Calculated properties

compound, symmetry, case, method, remark, result
ZrN, Fm-3m, "randomly distributed Si_Zr substitutional defects, 24% of Zr sites, equivalent to 12.0 per 100 total lattice sites", PBEsol, the lattice partly rebuilt itself on relaxing, "root mean square deviation (RMSD) of atomic positions from the lattice sites 0.35 Å; largest principal strain against the perfect crystal at equal volume (in any cell, uncertain by up to 2 points) 0.9 %"
monoclinic (P21/c) Hf0.5Zr0.5O2 with Ga on 12.5% of the cation sites and compensating vacancies on 3.12% of the O sites, -, "clamped to the polar phase's (001) plane at -2% biaxial strain, in its own lowest orientation, one quasi-random Hf14Zr14Ga4O62 cell", HSE06 on r²SCAN+rVV10 geometries, not checked against measurements, calculated E_gap (counting any defect levels) 5.37 eV
amorphous InGaZnO4, -, "Ga atom (bonded to 5 O; 3.51 Å from the defect) at an O vacancy (charge 0; the missing O was bonded to 1 In, 1 Ga and 1 Zn; nearest metals Zn at 1.7 Å, Ga at 1.7 Å, In at 2.5 Å, Ga at 2.6 Å and In at 2.9 Å)", HSE06 on r²SCAN geometries, such values missed their lab check; a learned potential made the glass; includes a lasting rearrangement of the glass, gallium-71 quadrupolar coupling C_Q -15.7 MHz
Si2H6* + Br* -> SiH3SiH2* + HBr* step on the Si-terminated tetragonal MoSi2(112) slab, -, -, optB88-vdW//rev-vdW-DF2, not checked against measurements, energy of reaction with all species adsorbed separately 0.69 eV
the reaction CH3CH2I* → CH3CHI* + H* on Ru(0001), -, -, r²SCAN+rVV10//rev-vdW-DF2, not checked against measurements, energy of reaction with all species adsorbed separately 1.46 eV
amorphous In-Ga-Zn-O (In:Ga:Zn = 5:1:3), -, "In atom (with a share of the trapped electrons; neighbours O at 2.08, 2.10 and 2.20 Å; nearest metal Zn at 2.64 Å; 3.13 Å from the defect) at interstitial H (charge -1; as a hydroxyl; nearest metals Ga at 2.4 Å, Ga at 2.5 Å, In at 2.6 Å, Zn at 3.0 Å and In at 3.1 Å)", r²SCAN ΔSCF, "not checked against measurements; a learned potential made the glass; it may ionize in a larger cell; metals trap two of the electrons, and in HSE06 such forms are almost never as stable as charge +1; includes a lasting rearrangement of the glass; without the cell's charged background, about 0.2 eV higher per unit of positive charge", In 3d core-level shift (CLS) from the mean In binding energy in the pristine film -0.68 eV
the gas-phase abstraction TaBr5 + CH3 → TaBr4 + CH3Br, -, -, r²SCAN-D4//ωB97X-D3(BJ), the same calculation in ωB97M-V missed its lab check on transition metals' reaction enthalpies; strong spin-orbit coupling is left out, 298 K reaction enthalpy 3.4 kJ/mol
a-GaZnO (Ga:Zn = 1:2), -, "Ga atom (bonded to 4 O; 3.49 Å from the defect) at an O vacancy holding one H (charge +1; as H on metal; the missing O was bonded to 1 Ga and 3 Zn; nearest metals Ga at 1.8 Å, Zn at 1.9 Å, Zn at 2.4 Å, Zn at 3.0 Å and Zn at 3.2 Å)", r2SCAN, "not checked against measurements; a learned potential made the glass; without the cell's charged background, about 0.2 eV higher per unit of positive charge; with the core hole its sign may differ", "initial-state ΔBE(Ga 1s) vs. the Ga mean in the defect-free film 0.38 eV; Ga 1s binding energy shift in the initial-state approximation, relative to the same atom without the defect -0.02 eV"
Ru-site Mn at the [1-10] symmetric tilt Σ3 (112) grain boundary in CsCl-type RuAl, -, solute concentration at the boundary of 1 atom/0.87 nm², r2SCAN, not checked against measurements; the host has moments that may be an artifact, "Δ(2γ_int) per solute atom in the Rice-Wang model, solute at its most stable site on either fracture surface (negative = embrittling) -0.82 eV; change in ideal work of separation per area, solute in its most stable free-surface site on either side -0.15 J/m2; energy to transfer the solute from a substitutional site in bulk RuAl to its most stable site on either fracture surface -1.11 eV"
"m-HfO2(001), clean surface", -, "etch step (*F)3(*O)2(*OH)HfF → the surface without it + HfF4(g) (HfF4 leaving; once the site has reacted with 4 HF), surface area of 1.06 nm² per cell", RPBE//r²SCAN+rVV10, "not checked against measurements; it's only for a move to another site; the saddle may be that of another motion; the surface is metastable, as it has a lower form", "Ea 0.09 eV; Ea,rev (from the adsorbed products) 0.30 eV; maximum energy climb along the path through desorption, from any state to a later one 1.21 eV"
S at the Σ9 (221)[1-10] symmetric tilt grain boundary in bcc Mo, -, 1.12 solute atoms per nm², r2SCAN, this method missed its lab check, "E_seg at the most stable site (reference: most stable site in bulk Mo, negative = bound) -2.70 eV"
gaseous SbCl2(OMe), -, name: dichloro(methoxo)antimony, CCSD(T)//ωB97X-D3(BJ), not checked against measurements, VIE 10.54 eV; adiabatic IE 10.03 eV; adiabatic electron affinity (AEA) 1.40 eV; first VDE of the corresponding monoanion 3.18 eV
Al on In's site near the interface of amorphous HfO2 on amorphous In3GaZn2O8, -, 6.9 Å into the amorphous In3GaZn2O8 from interface 1, r2SCAN, one site in one model; shallow levels aren't counted; includes a wider rearrangement of the stack, lowest-formation-energy charge state across the whole amorphous In3GaZn2O8 band gap 0.00 e
β-Ga2O3, C2/m, "Cu on Ga's site, octahedral Ga site, neutral, 2 unpaired electrons", r2SCAN, -, shortest Cu–O interatomic distance 1.95 Å; Cu–O stretching force constant for the nearest O atom 6.0 eV/Å²; interatomic distance r(Cu–O) to the 2nd through 3rd closest O atoms 1.98 Å; Cu–O stretching force constant for the 2nd to 3rd nearest O atoms 4.8 eV/Å²; d(Cu–O) for the 4th nearest O atom 2.00 Å; bond-stretching force constant k between Cu and its 4th closest O atom 4.1 eV/Å²
electron-impact dissociative attachment of IF2 gas forming IF and F⁻, -, -, r²SCAN-D4//ωB97X-D3(BJ), not checked against measurements, 0 K thermochemical threshold energy -0.89 eV
bare Ir(111), -, "C atom (in C4CrO4; bonded to O and Cr, and to Ir of the surface) of reacted Cr(CO)6 (split into C4CrO4 (on Ir) and 2 × CO (on Ir)), coverage 0.98 per nm²", RPBE ΔSCF on r²SCAN+rVV10 geometries, "its lab check passed, but had no case like this; other products may be lower", BE(C 1s) relative to the Fermi edge with single-line experimental calibration 285.22 eV
gas-phase protolysis Co(tmeda)Cl2 + HI → Co(tmeda)ClI + HCl, -, tmeda: tetramethylethylenediamine, transition-state theory with Eckart tunneling on PW6B95-D3(BJ)//ωB97X-D3(BJ), the same calculation in ωB97M-V missed its lab check on rates, log10 k_HPL at 100 °C (k in cm³/molecule/s) -13.7; log10 k_HPL at 200 °C (k in cm³/molecule/s) -13.8; log10 k_HPL at 300 °C (k in cm³/molecule/s) -13.8; log10 k_HPL at 400 °C (k in cm³/molecule/s) -13.7
gas-phase formation of GaH(C2H5)2 and AlH2(C2H5) from Ga(C2H5)3 and AlH3 via ligand exchange, -, -, PBE0-D3(BJ)//ωB97X-D3(BJ), not checked against measurements, 298 K reaction enthalpy -10.0 kJ/mol
gaseous Co(iPr-dad)2, -, "iPr-dad: 1,4-diisopropyl-1,4-diazabutadiene", r²SCAN-D4//PBE0-D3(BJ), -, energy of the broken-symmetry quartet relative to the broken-symmetry doublet 37.8 kJ/mol
Cu, Fm-3m, La_Cu at the ESF on the (111) plane, r2SCAN, -, "Q_Bader(La), site nearest the fault plane 1.09 e; nearest-neighbor distance of La on the site nearest the fault plane 2.684 Å; Bader charge of La far from the fault 1.10 e; nearest-neighbor distance of La far from the fault 2.685 Å; relaxation volume at a bulk-like site far from the fault plane 22.4 Å^3"
gas-phase reaction TiF4 + NH3 → TiF3(NH2) + HF, -, -, transition-state theory on ωB97M(2)//PBE0-D3(BJ), not checked against measurements; the saddle lies below the separated products; the barrier from the reactants' complex may be much higher, "log10(k′/s⁻¹), with k′ the pseudo-first-order rate constant at 100 Pa co-reactant and 200 °C -5.6; log10(k′/s⁻¹), with k′ the pseudo-first-order rate constant at 100 Pa co-reactant and 300 °C -4.0; log10(k′/s⁻¹), with k′ the pseudo-first-order rate constant at 100 Pa co-reactant and 400 °C -2.9"
amorphous In-Ga-Zn-O (In:Ga:Zn = 1:3:2), -, "O atom (bonded to 1 In, 1 Ga and 1 Zn; 3.11 Å from the defect) at an O vacancy holding two H (charge 0; as two H on metals; the missing O was bonded to 2 In, 1 Ga and 1 Zn; nearest metals In at 1.6 Å, Ga at 1.8 Å, Zn at 2.7 Å, In at 3.3 Å and Ga at 3.8 Å)", HSE06 on r²SCAN geometries, such values missed their lab check; a learned potential made the glass; the structure isn't a minimum in HSE06; includes a lasting rearrangement of the glass, ¹⁷O quadrupole coupling constant (C_Q) 5.26 MHz
Cp adsorbed on Si-terminated PtSi(011) (axes b < a < c), -, -, rev-vdW-DF2, this method missed its lab check, formation energy ΔEf with respect to gaseous CH4 and H2 4.78 eV
zincblende GeSi, F-43m, "Ca_Si center, ordered structure, charge state -2, off-center Ca, free-carrier scattering neglected, defect concentration 1 × 10²⁰ cm⁻³", HSE06 (partly with r²SCAN force constants) + T-matrix and Boltzmann transport, "the same calculation in r2SCAN missed its lab check on dopants that give free carriers; from a small supercell, whose images affect the defect strongly; the real, disordered material conducts heat much less well", lattice contribution to the thermal conductivity at 200 K 47.4 W/m·K; lattice contribution to the thermal conductivity at 400 K 28.6 W/m·K; lattice contribution to the thermal conductivity at 600 K 22.2 W/m·K
amorphous In-Ga-Zn oxide (In:Ga:Zn = 4:1:1), -, "In atom (bonded to 6 O; 2.91 Å from the defect) at interstitial H (charge -1; as a hydroxyl; nearest metals In at 2.4 Å, Zn at 2.5 Å, In at 2.5 Å, In at 2.8 Å and In at 2.9 Å)", LAK on r²SCAN geometries, "such values missed their lab check, which had only other elements; a learned potential made the glass; metals trap two of the electrons, and in HSE06 such forms are almost never as stable as charge +1; includes a lasting rearrangement of the glass", quadrupole coupling constant C_Q of ¹¹⁵In 152 MHz
hydrogenated amorphous SiCN with 39 atomic percent hydrogen (simulated as Si36N22C28H54), -, "reaction Si-C + NH3 → Si-NH2 + H-C of one molecule with one Si-C bond, at one 1.89 Å bond picked for a low product, with the attacked Si bonded to 1 H, 1 N and 2 C, and the leaving C to 1 H and 3 Si at angles of 90°, 110° and 146° to the bond, at the transition state", r²SCAN+rVV10, the glass is a bond-switching model, q_Bader(attacked Si) 2.82 e; atoms-in-molecules (AIM) net charge of the leaving carbon -1.93 e; Bader charge of the molecule-derived N -1.41 e; net atomic charge of the transferred H from Bader analysis 0.49 e
gas-phase dissociative ionization e⁻ + Mo(cod)(CO)4 → Mo(CO)4 + cod⁺ + 2 e⁻, -, "cod: 1,5-cyclooctadiene", B2GP-PLYP-D3(BJ)//ωB97X-D3(BJ), not checked against measurements, 0 K thermochemical threshold energy 11.10 eV
Pt2Ga, Pmma, "r2SCAN structure, axes b < c < a", PBEsol, -, ballistic conductance per unit area across the (111) plane 0.147 ×10¹⁵ S/m²
(100) facet of δ-ZnCl2, -, "vacancy left by removing a top Zn atom (originally bonded to 4 Cl) and 2 Cl, surface area of 1.82 nm² per cell", ωB97M-V//r²SCAN+rVV10, not checked against measurements, change in energy once the other metal atoms can change sites -0.75 eV
Li on Ru's site in amorphous Ru50Ta50, -, mean over sites, RPBE on r²SCAN geometries, not checked against measurements; a learned potential made the glass; only 1 site gave a value; sites were chosen for an easy hop of the host's atom, "vacancy binding energy, Eb, with a neighbouring Ru vacancy (positive if attractive) -0.11 eV; ΔE‡ for the hop into a neighboring Ru vacancy 0.41 eV"
diamond cubic Si, Fd-3m, "Os_i center, charge 0, spin 1, about Td symmetry, nucleus: Si with 4 Si at 2.35 to 2.39 Å and 1 Os at 2.71 Å, 2.71 Å from the atom with the most spin, mean of 6 alike", DD-PBE0 on HSE06 geometries, "rough, as it's sensitive to the k-mesh; the isotropic part lacks core polarization", ²⁹Si Fermi contact term 6.01 MHz; axial spin-dipolar term b of the ²⁹Si A-tensor (A∥ = a_iso + 2b) 0.53 MHz
gaseous SbI3, -, name: antimony triiodide, ωB97M-V//ωB97X-D3(BJ), -, I 5p weight in the hole orbital created by vertical ionization 68 %; Sb 5p weight in the hole orbital created by vertical ionization 20 %; Sb 5s weight in the hole orbital created by vertical ionization 11 %; rms radius of the hole orbital for vertical ionization 2.6 Å